Simulation summary

crystal & system & method & remark & result \\
\hline
clean Si0.75Ge0.25(001)-2×1, strained to the lattice of Si (−1.0%) & reaction As (adatom) + Si (top layer) → As (top layer) + Si (adatom) (an adatom's exchange into the top layer), 2.36 nm² cell & RPBE//r2SCAN+rVV10 & not checked against measurements; a bare dimer is flat rather than buckled in some state; one random arrangement of the alloy & reaction energy 0.06 eV; reaction energy (to the product, at the best site found) -0.29 eV \\
*HCHO → *CH2 + *O on TaSi2(10-12) (Si-terminated) & - & RPBE//rev-vdW-DF2 & not checked against measurements; the surface itself rearranges & reaction energy (each species adsorbed separately) -1.21 eV \\
clean Co(0001) & reaction HfCp(OMe)3 → C8H13HfO3* + H* (by C-H scission; HfCp(OMe)3 = (cyclopentadienyl)trimethoxohafnium), 0.84 nm² surface unit cell & optB88-vdW//r2SCAN+rVV10 & not checked against measurements & reaction energy (from the separated reactants to the adsorbed products, with the surface annealed) -1.74 eV \\
the reaction TaF5* + AlCl3* → AlCl3F* + TaF4* on Al-terminated Al3Ta(110) & - & r2SCAN+rVV10//rev-vdW-DF2 & this method puts whole depositions too far uphill & reaction energy (each species adsorbed separately) -0.20 eV \\
MoCl4* + BH2* → MoCl3* + BH2Cl* on Mo(111) & - & RPBE//rev-vdW-DF2 & this method puts whole depositions too far uphill & reaction energy (each species adsorbed separately) -1.22 eV \\
bare c(4×4)β-reconstructed InAs(001) surface & reaction 2 As (top layer) → As2(g) + a dimer vacancy (desorption of a group V dimer) at the two atoms of one dimer (bare As and bare As), site: central dimer of a block, cell area: 1.48 nm² & rev-vdW-DF2//r2SCAN+rVV10 & not checked against measurements; for the first to leave a perfect terrace & reaction energy (to the separated products) 3.54 eV \\
amorphous SiO2 with 4.1 OH/nm² & reaction [C4H12NSi]* + Mo(cht)(CO)3 → [C4H12NSi]Mo(cht)(CO)2* + CO (Mo(cht)(CO)3 = tricarbonyl(cycloheptatriene)molybdenum) at a full inhibitor layer of bis(dimethylamino)dimethylsilane (bound by SiMe2(NMe2)2 + H* → SiC4H12N* + C2H7N; 2.1 per nm²), 1.45 nm² surface unit cell & optB88-vdW//r2SCAN+rVV10 & not checked against measurements; one patch of a glass that a learned potential made; the reference layer relaxed to a lower form; the slab has a lower form & reaction energy (from the separated reactants to the adsorbed products) 0.45 eV; reaction energy (from the separated reactants to the separated products) 0.61 eV \\
the reaction MoCl5* + H* → MoCl4* + HCl* on Si-terminated Mo5Si3(110) & - & rev-vdW-DF2 & this method puts whole depositions too far uphill; a bond is so stretched that an adsorbate may be little more than its pieces & reaction energy (each species adsorbed separately) 0.78 eV \\
the reaction CCN* → CN* + C* on Rh(111) & - & optB88-vdW//rev-vdW-DF2 & not checked against measurements & reaction energy (each species adsorbed separately) 0.04 eV \\
*AlH(CH3)2 + *CuI → *AlH(CH3)2I + *Cu on Al-terminated θ-phase CuAl2(001) & - & r2SCAN+rVV10//rev-vdW-DF2 & this method puts whole depositions too far uphill; the surface itself rearranges & reaction energy (each species adsorbed separately) 0.22 eV \\
Ge(100)-p(2×2) (bare surface, buckled dimers) & reaction SiH2Cl2 → SiH2Cl* + Cl*, 1.28 nm² surface unit cell & optB88-vdW//r2SCAN+rVV10 & not checked against measurements & reaction energy (from the separated reactants to the adsorbed products) -1.23 eV \\
organosilicate glass (SiCOH) with one methyl group to each Si (modelled as Si22C22O33H66) & reaction Si-O + HCl → Si-Cl + H-O of one molecule with one Si-O bond, at one 1.65 Å bond picked for a low product, with the attacked Si bonded to 3 O and 1 C, and the leaving O to 2 Si at an angle of 128° to the bond & PBE0-D3(BJ) on r2SCAN+rVV10 geometries & the same calculation in r2SCAN+rVV10 missed its lab check on reaction energies; the glass is a bond-switching model & reaction energy (from the free gas and the empty glass, negative if favourable) -0.33 eV \\
*CH2N → *HCN + *H on NbSi2(10-12) (Si-terminated) & - & optB88-vdW//rev-vdW-DF2 & not checked against measurements; the surface itself rearranges & reaction energy (each species adsorbed separately) 0.11 eV \\
reaction Ni(dmap)2* → Ni(dmap)* + dmap* on Ni(111) & dmap: 1-dimethylamino-2-propoxide & rev-vdW-DF2 & this method puts whole depositions too far uphill & reaction energy (each species adsorbed separately) -0.45 eV \\
amorphous Al2O3 with 7.2 OH per nm² & reaction O-[C6H15Si]* + MoO2Cl2 → O-MoOCl2(O[C6H15Si])* at a full inhibitor layer of butyl(dimethylamino)dimethylsilane (bound by SiMe2(nBu)(NMe2) + H* → SiC6H15* + C2H7N; 2.7 per nm²), 1.11 nm² cell & r2SCAN+rVV10 & not checked against measurements; one patch of a glass that a learned potential made; the slab has a lower form & reaction energy (from the separated reactants to the adsorbed products) -0.72 eV \\
surface-mediated loss of the CH3CH(CH3)NCHCHNC(CH3)CH3 ligand, Co(CH3CH(CH3)NCHCHNC(CH3)CH3)* → Co* + CH3CH(CH3)NCHCHNC(CH3)CH3*, on Al/Co-terminated CoAl(110) & - & RPBE//rev-vdW-DF2 & this method puts whole depositions too far uphill; may include the slab's own magnetism; the program warned about an electronic state & reaction energy (each species adsorbed separately) -0.10 eV \\
bare Cu(111) & reaction Hf(NEtMe)4 → C12H31HfN4* + H* (by C-H scission; Hf(NEtMe)4 = tetrakis(ethylmethylamido)hafnium) at a full inhibitor layer of 3-hexyne (bound by hexyne → C6H9* + ½ H2; 2.7 per nm²), 1.48 nm² cell & optB88-vdW//r2SCAN+rVV10 & not checked against measurements; a product has no bond to the surface, and might desorb; the inhibitors move aside, over an unknown barrier & reaction energy (from the separated reactants to the adsorbed products) 0.41 eV \\
surface reaction H2(ads) + O(ads) → OH(ads) + H(ads) on Ru(0001) bearing 7.9 preadsorbed O per nm² & 1.02 nm² surface supercell & rev-vdW-DF2 & not checked against measurements & reaction energy (each species adsorbed separately) -0.19 eV \\
reaction CH* → C* + H* on Si-terminated IrSi(011) (axes b < a < c) & - & optB88-vdW//rev-vdW-DF2 & not checked against measurements & reaction energy (each species adsorbed separately) 0.80 eV \\
H-covered Ge(001)-2×1, with one P atom as the first atom's partner in its dimer & reaction H* + H* → H2(g) (recombinative desorption) at neighbouring atoms of two dimers in one row (Ge-H and Ge-H), no H on P, 2.56 nm² cell & HSE06-D3(BJ)//r2SCAN+rVV10 & not checked against measurements & reaction energy (to the separated products) 1.53 eV; reaction energy (to the adsorbed products, before desorption) 1.43 eV; desorption energy of the gaseous product 0.10 eV \\
Si0.5Ge0.5(100)-(2×1), with one F on each dimer atom & etch step (*Ge)2(*SiF)GeF → the surface without it + GeF2(g) (GeF2 leaving, with its neighbour's F), 1.22 nm² cell & RPBE//r2SCAN+rVV10 & r2SCAN+rVV10 missed its lab check on desorption; for the first to leave a perfect terrace; one random arrangement of the alloy & reaction energy (to the separated products) 3.05 eV; desorption energy of the gaseous product 0.04 eV \\
reaction Ru(cyclo[CCHCHCHCH])(Cp)* → Ru(Cp)* + cyclo[CCHCHCHCH]* on Al-terminated RuAl(100) & - & RPBE//rev-vdW-DF2 & this method puts whole depositions too far uphill & reaction energy (each species adsorbed separately) -0.24 eV \\
rearrangement of Ti(NH)F2* into Ti(HF)NF* on the N/Ti termination of TiN(100) & - & RPBE//rev-vdW-DF2 & this method puts whole depositions too far uphill & reaction energy (each species adsorbed separately) 2.63 eV \\
amorphous Si44N62H26 (a model of SiN:H at 20 at.% H concentration) & reaction Si-H + H2O → Si-OH + H2 of one molecule with one Si-H bond, for a single 1.48 Å bond judged typical, the attacked silicon binding hydrogen at 1.48 Å and three nitrogen atoms at 1.74, 1.75 and 1.78 Å, the leaving hydrogen binding 1 Si & r2SCAN+rVV10 & this method missed its lab check on reaction energies; the glass is a bond-switching model & reaction energy (from the free gas and the empty glass, with the by-product removed to the gas, negative if favourable) -1.16 eV \\
H transfer from adsorbed CH3NH to the Ni/Si-terminated NiSi(010) surface (unit cell with b < a < c) to give CH2NH* and H* & - & RPBE//rev-vdW-DF2 & not checked against measurements & reaction energy (each species adsorbed separately) -0.19 eV \\
Si(100)-2×1:H, with a single H on every dimer atom & reaction Si-H* + TiBr4 → Si-TiBr3* + HBr, 1.18 nm² surface unit cell & optB88-vdW//r2SCAN+rVV10 & not checked against measurements & reaction energy (from the separated reactants to the adsorbed products) 0.78 eV; reaction energy (from the separated reactants to the separated products) 1.03 eV; desorption energy of the gaseous product 0.26 eV \\
splitting of surface-bound Mo(NH)F2 into surface-bound Mo(NH)F and one fluorine adatom on the (001) face of beta-Mo2N terminated by molybdenum and nitrogen & - & RPBE//rev-vdW-DF2 & this method puts whole depositions too far uphill & reaction energy (each species adsorbed separately) 0.00 eV \\
CH2C(CH2)NC* → CH2CCH2* + CN* on Ni-terminated δ-Ni2Si(100) (lattice parameters b < a < c) & - & r2SCAN+rVV10//rev-vdW-DF2 & not checked against measurements & reaction energy (each species adsorbed separately) -0.02 eV \\
W(OH)(ads) → W(ads) + OH(ads) on W(110) & - & rev-vdW-DF2 & this method puts whole depositions too far uphill & reaction energy (each species adsorbed separately) 0.12 eV \\
the reaction TiCl4* + H* → TiCl3* + HCl* on Al-terminated γ-TiAl(110) & - & rev-vdW-DF2 & this method puts whole depositions too far uphill & reaction energy (each species adsorbed separately) 2.12 eV \\
amorphous HfO2 with 6.7 OH/nm² & reaction O-H* + HfCl4 → O-HfCl3* + HCl at a full inhibitor layer of hexanethiol (bound by HexSH + OH* → C6H13S* + H2O; 4.2 per nm²), 1.19 nm² surface unit cell & HSE06-D3(BJ)//r2SCAN+rVV10 & not checked against measurements; one patch of a glass that a learned potential made; the separated products may be too high & reaction energy (from the separated reactants to the separated products) -0.11 eV \\
hydrogenated amorphous silicon carbide (a-SiC:H, 42 at.% H, Si40C44H60 cell) & reaction Si-Si + H2 → Si-H + H-Si of one molecule with one Si-Si bond, one site selected for a low-lying transition state, d(Si–Si) = 2.4 Å, attacked Si with 3 C and 1 Si neighbors, leaving Si with 3 C and 1 Si, ∠ at the latter = 96°, 101° and 118° from this bond & r2SCAN on r2SCAN+rVV10 geometries & the same calculation in r2SCAN+rVV10 missed its lab check on reaction energies; the glass is a bond-switching model & reaction energy (from the free gas and the empty glass, negative if favourable) 0.39 eV \\